Computed values

orthorhombic Al₃PSb₂ (Pmm2, no. 25)
functional: hybrid DFT (HSE06)
calculated smallest direct gap: 1.054 eV

monoclinic MoGeO₂ (C2/m, no. 12), at the lattice parameters of MoSnO₂
functional: MS0
N(E) within ~0.4 eV of EF: 0.440 states/eV per atom
largest atomic spin magnetic moment: 2.079 Bohr magnetons

monoclinic ordered Hf₀.₂₅Zr₀.₇₅Pb₂ (Cm, no. 8)
functional: vdW-DF-cx
N(E) within ~0.4 eV of EF: 0.443 states/eV per atom

orthorhombic ZnYGaSn (Pmmm, no. 47)
functional: vdW-DF3-opt2
remark: doubtful: it includes the strain energy of another functional's geometry
ΔHf: -0.49 eV/atom

monoclinic BaNa₂SnS₂Se₂ (C2, no. 5)
functional: DFT (PBEsol)
mean bond length between the Na site and its 5 nearest neighbours: 3.007 Å

rhombohedral Zn₃InAlSeS₅ (R3, no. 146)
functional: optB88-vdW
ΔHf: -0.95 eV/atom

cubic Ba₂RuH₆ (Fm3̄m, no. 225)
functional: TPSSh
calculated smallest direct gap: 3.116 eV

alpha-Sn (Fd3̄m, no. 227), (001) biaxial strain, ε = +1.5%
functional: PET-MAD-S 1.6 (machine-learned potential)
strain-induced change in total energy: 2.399 meV per atom
average in-plane stress (σxx + σyy)/2 (tensile > 0): 0.762 GPa

tetragonal BaMgAg₂In (I4̄m2, no. 119)
functional: DFT (r2SCAN)
min. optical phonon freq. at Γ (imag. as negative): 69.67 cm^-1
phonon-limited in-plane resistivity ρab at 300 K: 18.27 uOhm cm
phonon-limited resistivity along the c axis at 300 K: 37.88 uOhm cm
λep: 0.416
electron mean free path (EMFP) at 300 K: 7.506 nm

tetragonal Ti₂ZrZn₃ (P4/mmm, no. 123)
functional: PBEsol+DMFT
calculated band gap: 0.00 eV

rhombohedral MgLaCu₂ (R3̄m, no. 166)
functional: MS-B86bl
ΔHf: -0.17 eV/atom

Pb5SnS2Te4 (Pm), -3.6% biaxial strain in the (100) plane
functional: DFT (r2SCAN)
atomic volume: 31.3 A^3/atom

BaSrLa2I10 (C2)
functional: DFT (PBEsol)
atomic volume: 37.9 A^3/atom

hexagonal Ba₂Zn₂SiAl (P6̄m2, no. 187), at the lattice parameters of Ba₂Zn₂SiSn
functional: DFT (r2SCAN)
phonon-limited in-plane resistivity ρab at 300 K: 44.91 uOhm cm
phonon-limited resistivity along the c axis at 300 K: 1589 uOhm cm
λep: 0.437
electron mean free path (EMFP) at 300 K: 3.911 nm

MgRu2Al3 (P4/mmm)
functional: DFT (PBEsol)
compression modulus: 124 GPa

triclinic PtS₂Cl₆ (P1̄, no. 2)
functional: HSE06+D3(BJ)
min. optical phonon freq. at Γ (imag. as negative): 54.35 cm^-1

orthorhombic LuNbO₄ (Cmc2₁, no. 36)
functional: r²SCAN+D3(BJ)-ATM
electron effective mass: 1.50 m0

tetragonal Nb₇Au (P4/mmm, no. 123)
functional: GFN1-xTB (tight binding)
compression modulus: 115 GPa

rhombohedral ordered Mg₀.₄Cd₀.₆Se (R3̄m, no. 166), applied [11̄00]–[112̄0] shear of +3.6%
functional: DFT (PBEsol)
remark: without LO-TO splitting
highest optical phonon frequency at Γ: 294 cm^-1

monoclinic AuAsTe₄ (C2/m, no. 12)
functional: DFT (PBEsol)
N(E) within ~0.2 eV of EF: 0.482 states/eV per atom
Voigt–Reuss–Hill shear modulus: 23.82 GPa
VRH-averaged elastic modulus E: 64.26 GPa
Voigt-Reuss-Hill Poisson ratio ν_VRH: 0.349
longitudinal wave speed cL in a polycrystal: 3.514 km s⁻¹
transverse sound velocity vt of the polycrystalline aggregate: 1.694 km s⁻¹

MnGaAl (P42/mmc)
functional: SevenNet-l3i5 (machine-learned potential)
Voigt–Reuss–Hill shear modulus: 53.37 GPa
VRH-averaged elastic modulus E: 136.3 GPa
C11: 208.9 GPa
C12: 24.12 GPa
C13: 62.15 GPa
C33: 202.4 GPa

rhombohedral TeS₂ (R3̄m, no. 166), (0001) biaxial strain, ε = -2%
functional: vdW-DF3-opt2
strain-induced change in total energy: 6.889 meV per atom
average in-plane stress (σxx + σyy)/2 (tensile > 0): -2.286 GPa

triclinic ZnIn₂S₂Se₂ (P1, no. 1), at 8 GPa
functional: DFT (r2SCAN)
atomic volume: 22.2 A^3/atom

hexagonal NaBeAs (P6̄m2, no. 187)
functional: PET-OMat-S+D3(BJ) (machine-learned potential)
Voigt–Reuss–Hill shear modulus: 35.25 GPa
VRH-averaged elastic modulus E: 85.37 GPa
relative energy vs. the P63/mmc polymorph: 21.35 meV per atom
Voigt-Reuss-Hill Poisson ratio ν_VRH: 0.211